First-principles data

calcium peroxide [C2/c], biaxially strained by -4.5% in the (001) plane, cell otherwise fixed
functional: LDA
total energy per atom referenced to zero strain: 45.47 meV per atom
⟨σ$_{∥}$⟩ (tension positive): -15.42 GPa

YSc$_{5}$WO$_{12}$ [P1], biaxially strained by +2% in the (001) plane
functional: PET-OMAD-S (machine-learned potential)
total energy per atom referenced to zero strain: 7.707 meV per atom
⟨σ$_{∥}$⟩ (tension positive): 5.116 GPa

AgPS [Pnma], biaxially strained by +2.4% in the (001) plane
functional: r²SCAN
total energy per atom referenced to zero strain: 5.848 meV per atom
⟨σ$_{∥}$⟩ (tension positive): 1.806 GPa

La3CuGe3 [Imm2], -2% biaxial strain in the (001) plane
functional: MACE-MPA-0 (machine-learned potential)
total energy per atom referenced to zero strain: 7.611 meV per atom
⟨σ$_{∥}$⟩ (tension positive): -2.495 GPa

rhombohedral barium titanate, biaxially strained by -0.8% in the (11$\bar{2}$0) plane
functional: TPSS
total energy per atom referenced to zero strain: 2.065 meV per atom
⟨σ$_{∥}$⟩ (tension positive): -2.789 GPa

Sr2ScSbO6 [I4/m], -0.8% biaxial strain in the (110) plane
functional: r2SCAN+rVV10
total energy per atom referenced to zero strain: 1.893 meV per atom
⟨σ$_{∥}$⟩ (tension positive): -2.979 GPa

MgTe [F-43m], -2% biaxial strain in the (111) plane
functional: GGA-PBEsol
total energy per atom referenced to zero strain: 5.234 meV per atom
⟨σ$_{∥}$⟩ (tension positive): -1.271 GPa

ordered SnS0.5Se0.5Te [P3m1], +1% biaxial strain in the (0001) plane
functional: HSE06+D3(BJ)
total energy per atom referenced to zero strain: 1.649 meV per atom
⟨σ$_{∥}$⟩ (tension positive): 1.030 GPa

Ca$_{3}$Cd$_{2}$Cu$_{2}$As$_{4}$ [P$\bar{3}$m1], biaxially strained by -1.5% in the (11$\bar{2}$0) plane
functional: PET-MAD-S 1.6+D3(BJ) (machine-learned potential)
total energy per atom referenced to zero strain: 3.685 meV per atom
⟨σ$_{∥}$⟩ (tension positive): -1.909 GPa

CaPtAs$_{2}$O$_{8}$ [C2/m], biaxially strained by +2% in the (001) plane
functional: PET-MAD-S 1.6 (machine-learned potential)
total energy per atom referenced to zero strain: 4.082 meV per atom
⟨σ$_{∥}$⟩ (tension positive): 2.547 GPa

InAlP$_{2}$ [P3m1], biaxially strained by +1.5% in the (0001) plane
functional: GGA-PBEsol
total energy per atom referenced to zero strain: 4.966 meV per atom
⟨σ$_{∥}$⟩ (tension positive): 2.301 GPa

zinc-blende cadmium sulfide, +1.5% [111] uniaxial strain
functional: PET-OMAD-S (machine-learned potential)
total energy per atom referenced to zero strain: 1.173 meV per atom
uniaxial normal stress (compression negative): 1.017 GPa

yttrium oxyselenide [P$\bar{3}$m1], -3% [11$\bar{2}$0] uniaxial strain
functional: PET-OMAD-S (machine-learned potential)
total energy per atom referenced to zero strain: 7.233 meV per atom
uniaxial normal stress (compression negative): -4.606 GPa

Rb$_{2}$ZrClI$_{3}$Br$_{2}$ [Cm], +2% [001] uniaxial strain
functional: LDA
total energy per atom referenced to zero strain: 0.896 meV per atom
uniaxial normal stress (compression negative): 0.430 GPa

ReB2-type ruthenium diboride, under uniaxial strain of +2% in the [0001] direction, other dimensions fixed
functional: r2SCAN-L
total energy per atom referenced to zero strain: 8.382 meV per atom
uniaxial normal stress (compression negative): 15.13 GPa

Sc4HfTiIn6 [I4/mmm], +2.25% biaxial strain in the (001) plane
functional: HSE
remark: doubtful
total energy per atom referenced to zero strain: 9.917 meV per atom
⟨σ$_{∥}$⟩ (tension positive): 2.988 GPa

4H-Ag [P63/mmc], -1.2% uniaxial strain along [11-20]
functional: GGA-PBEsol
remark: doubtful
total energy per atom referenced to zero strain: 0.811 meV per atom

Al2NP [Pmc21], -3% biaxial strain in the (010) plane
functional: r²SCAN
total energy per atom referenced to zero strain: 21.71 meV per atom
⟨σ$_{∥}$⟩ (tension positive): -7.919 GPa

Ag$_{2}$CdZrS$_{4}$ [I$\bar{4}$2m], biaxially strained by -1.5% in the (100) plane, cell otherwise fixed
functional: r²SCAN
total energy per atom referenced to zero strain: 4.262 meV per atom
⟨σ$_{∥}$⟩ (tension positive): -1.911 GPa

rock-salt cesium fluoride, +0.8% [001] uniaxial strain
functional: PET-OMAD-S (machine-learned potential)
total energy per atom referenced to zero strain: 0.204 meV per atom
uniaxial normal stress (compression negative): 0.307 GPa

Ge$_{3}$O$_{4}$ [P2$_{1}$/c], +1.5% [001] uniaxial strain
functional: optB88-vdW
total energy per atom referenced to zero strain: 1.092 meV per atom
uniaxial normal stress (compression negative): 1.738 GPa

Cd$_{2}$Si$_{2}$PSbAs$_{2}$ [C2], -1% [010] uniaxial strain
functional: mBEEF
total energy per atom referenced to zero strain: 0.590 meV per atom
uniaxial normal stress (compression negative): -0.690 GPa

CsSnGaF$_{6}$ [P1], -3.6% [001] uniaxial strain
functional: LDA
total energy per atom referenced to zero strain: 0.834 meV per atom
uniaxial normal stress (compression negative): -0.408 GPa

BiCuSeO [P4/nmm], biaxially strained by -0.75% in the (001) plane
functional: GGA-PBEsol
total energy per atom referenced to zero strain: 0.863 meV per atom
⟨σ$_{∥}$⟩ (tension positive): -1.104 GPa

In$_{6}$NP$_{2}$As$_{3}$ [P3m1], biaxially strained by +2% in the (0001) plane, cell otherwise fixed
functional: GGA-PBEsol
total energy per atom referenced to zero strain: 8.796 meV per atom
⟨σ$_{∥}$⟩ (tension positive): 2.709 GPa

MgCd$_{2}$S$_{3}$ [P$\bar{3}$m1], biaxially strained by +4.5% in the (0001) plane, cell otherwise fixed
functional: PET-MAD-S 1.6 (machine-learned potential)
total energy per atom referenced to zero strain: 41.15 meV per atom
⟨σ$_{∥}$⟩ (tension positive): 6.873 GPa

SrZrSO6 [P312], +3.6% shear strain between [11-20] and [0001]
functional: PET-OMat-S (machine-learned potential)
total energy per atom referenced to zero strain: 1.948 meV per atom
τ: 1.243 GPa

cubic indium phosphide [F$\bar{4}$3m], [110]–[001] shear strain: +2.4%
functional: LDA
total energy per atom referenced to zero strain: 2.024 meV per atom
τ: 1.083 GPa

B1 zinc oxide, under uniaxial strain of +1% in the [001] direction, other dimensions fixed
functional: TPSS
total energy per atom referenced to zero strain: 0.015 meV per atom
uniaxial normal stress (compression negative): 2.517 GPa

PbGe$_{2}$Te$_{3}$ [Cm], biaxially strained by +1% in the (001) plane
functional: LDA
total energy per atom referenced to zero strain: 1.092 meV per atom
⟨σ$_{∥}$⟩ (tension positive): 0.649 GPa

Ge$_{3}$Si [P3m1], biaxially strained by +1% in the (0001) plane
functional: GFN1-xTB (tight binding)
total energy per atom referenced to zero strain: 2.234 meV per atom
⟨σ$_{∥}$⟩ (tension positive): 1.478 GPa

HgZn$_{4}$Se$_{2}$Te$_{3}$ [R3m], +1.2% [11$\bar{2}$0] uniaxial strain
functional: Stillinger-Weber (force field)
total energy per atom referenced to zero strain: 0.747 meV per atom
uniaxial normal stress (compression negative): 0.727 GPa